r2SCAN+rVV10 predicts that Zn at the Ni position (next to 4 Al and 8 Ni) in Al<sub>3</sub>Ni<sub>5</sub> (space group #65) (substitution level 1/20) has a substitution energy of 0.28 eV.
hybrid DFT (HSE06) gives Co at the Ta position (4-fold site) in Ta<sub>5</sub>B<sub>2</sub>P (space group #69) (substitution level 1/20) a substitution energy of 0.78 eV.
DFT-LDA predicts that Ga substituting for Al in TiMo2Al (space group F-43m) (1 in 16) (remark: doubtful: it includes the strain energy of another functional's geometry) has a substitution energy of 0.01 eV.
hybrid DFT (HSE06) predicts that As at the Sn position in Sn<sub>2</sub>AlLa<sub>9</sub> (space group #123) (substitution level 1/4) has a substitution energy of -0.15 eV.